First-principles data

Q: What does DFT-r2SCAN give for LaIrPdSb2 (space group P4/nmm, No. 129) (ε_[001] = -1.5%, uniaxial)?
A: The theoretical band gap is 0.00 eV.